| Compound | Space group | Theory | Remark | Energy relative to the composition-weighted average of HfZrGe2O8 and HfZrTi2O8 in their I-4 forms [meV per atom] |
|---|---|---|---|---|
| TiZrHfGeO8 | I-4 | PBE | doubtful: the cell and its end members may not have kept one structure | -7.088 |